Simulation summary

Crystal; Symmetry; Case; Method; Remark; Result; experiment
VRuCoAg; Pmmm; -; r2SCAN; doubtful; "density of states N(E) averaged over approximately EF ± 0.2 eV 0.577 states/eV per atom; mean magnitude of the group velocity on the Fermi surface 3.528 10⁵ m/s; near-EF spin polarization -81.57 %; VRH shear modulus G 82.62 GPa; Young's modulus (Voigt–Reuss–Hill average) 212.9 GPa; highest spin moment of any atom 1.880 Bohr magnetons"; -
Ca3SeTe2; P-3m1; -; HSE06; -; "ρ_calc 4.153 g/cm3; mean distance to the closest neighbouring atom 3.096 Å; lattice constant a 4.403 Å; unit cell dimension c 10.82 Å; ⟨dNN⟩ (Se site, 6-fold coordination) 3.033 Å"; -
V2Pt2Se5Te3; P3m1; ferromagnetic (0001) planes stacked antiferromagnetically; r2SCAN+D3(BJ); -; "density of states N(E) averaged over approximately EF ± 0.4 eV 0.506 states/eV per atom; highest spin moment of any atom 1.718 Bohr magnetons"; -
La2MnAlO6; R-3; -; PBEsol; -; ΔHf -3.00 eV atom⁻¹; -
Au2Cu3; Fdd2; -; SOGGA; -; calculated Eg 0.00 eV; -
MgSnZn2O4; Pmm2; -; MACE-MPA-0 (machine-learned potential); without LO-TO splitting; highest phonon wavenumber at q = 0 (without LO–TO splitting) 523 1/cm; -
CaFeRhP2; F222; atomic ordering with I-4m2 symmetry; PBEsol; doubtful: it relaxed to a cell whose proportions differ from the given one's by over 8%; density of states N(E) averaged over approximately EF ± 0.4 eV 0.535 states/eV per atom; -
Na2InAlTe4; I-4; -; r2SCAN; without LO-TO splitting; highest phonon wavenumber at q = 0 (without LO–TO splitting) 316 1/cm; -
Z-phase NbCrN; -; (100)-plane biaxial strain: +0.8%; LDA; -; density of states N(E) averaged over approximately EF ± 0.2 eV 0.378 states/eV per atom; -
Fe4Ag3Pt2; Imm2; -; PBEsol; -; mean atomic volume 14.1 Å^3/atom; -
Ta2AgO6; P-1; -; r2SCAN; doubtful: a missing or small moment may come from starting with too little spin, or none; "spectral reflectance at 589 nm 15.30 %; index of refraction n for 589 nm light 2.228; absorption index k at 589 nm 0.319"; -
Cu4Cd2Ge2SeSTe6; Cm; +3% (001) biaxial strain, out-of-plane dimension fixed; N12; -; "strain energy per atom 15.20 meV/atom; average of the two in-plane principal stresses (tension taken as positive) 3.097 GPa"; -
Ag7Au; C2/m; -; SevenNet-0 (machine-learned potential); without LO-TO splitting; highest phonon wavenumber at q = 0 (without LO–TO splitting) 151 1/cm; -
SnHg3S4; Amm2; -; r2SCAN; -; calculated Eg 0.00 eV; -
Sc2AsBi; P4/mmm; -; MACE-MPA-0 (machine-learned potential); -; B0 70 GPa; -
HgInTeI; P3m1; (0001)-plane biaxial strain: +0.8%; SCAN; -; calculated Eg^dir 0.881 eV; -
CsUTiTe5; Pmma; (001)-plane biaxial strain: +0.8%; SevenNet-l3i5 (machine-learned potential); -; "strain energy per atom 0.474 meV/atom; average of the two in-plane principal stresses (tension taken as positive) 0.264 GPa"; -
Sc6In2CN; P4/mmm; -; r2SCAN+rVV10; -; density of states N(E) averaged over approximately EF ± 0.2 eV 0.366 states/eV per atom; -
Ti2CoN2; I4/mmm; -; MACE-MPA-0 (machine-learned potential); -; "VRH shear modulus G 122.8 GPa; Young's modulus (Voigt–Reuss–Hill average) 314.8 GPa; elastic constant C11 414.9 GPa; elastic constant C12 205.6 GPa; elastic constant C13 133.1 GPa; elastic constant C33 400.3 GPa"; -
Ca2TlGaN2; P4mm; -; r2SCAN; -; mean atomic volume 17.5 Å^3/atom; -
LiPO2; P21/m; -; HSE06+D3; -; ⟨dNN⟩ (P site, 3-fold coordination) 1.628 Å; -
Ca2Ni6Cu3Ag; Imm2; ε_[001] = -0.75%, uniaxial; SOGGA; -; "density of states N(E) averaged over approximately EF ± 0.4 eV 0.989 states/eV per atom; strain energy per atom 0.393 meV/atom; longitudinal stress in uniaxial tension (+) or compression (−) -1.196 GPa"; -
NiAl2; Fm-3m; -; PBEsol; -; "ρ_calc 4.175 g/cm3; mean distance to the closest neighbouring atom 2.441 Å; lattice constant a 5.638 Å; ⟨dNN⟩ (Al site, 4-fold coordination) 2.441 Å"; -
C2H4N2Se2; P21/c; constrained to the C2H4N2S2 lattice; DD-RSH-CAM+SOC; -; calculated Eg^dir 3.511 eV; -
ScS2; C2/m; -; MACE-MPA-0 (machine-learned potential); -; ΔHf -1.51 eV atom⁻¹; -
WNb3S7Te; Pm; (001)-plane biaxial strain: -2.4%; r2SCAN+rVV10; -; "longest W–X distance (X = first-shell neighbor) 2.407 Å; strain perpendicular to the (001) plane 0.694 %"; -
KInS2; C2; -; mBEEF; -; hole effective mass (harmonic mean over directions) 1.017 m_0; -
Si2CN4; Aea2; (010)-plane biaxial strain: -1.5%; GFN1-xTB (tight binding); -; conduction-band effective mass 1.57 m_0; -
Fe5RhPt2; I4/mmm; +2% biaxial strain in the (001) plane, other dimensions held; MACE-MPA-0 (machine-learned potential); -; "strain energy per atom 13.09 meV/atom; average of the two in-plane principal stresses (tension taken as positive) 7.492 GPa"; -
wolframite-type manganese molybdate; -; (001)-plane biaxial strain: -2.25%; r2SCAN; -; "lattice constant a 4.649 Å; b-axis lattice constant 5.602 Å; unit cell dimension c 5.043 Å; ρ_calc 5.434 g/cm3; mean distance to the closest neighbouring atom 1.872 Å; strain perpendicular to the (001) plane 1.761 %"; unstrained MnMoO4 (monoclinic, C2/m): density 4.05 g/cm³ (298 K)
Ba2IrPtSe6; Fm-3m; P = 6 GPa; PBEsol; -; calculated Eg 0.00 eV; -
Ga2STe2; Imm2; -; OFR2; -; hole effective mass (harmonic mean over directions) 0.414 m_0; -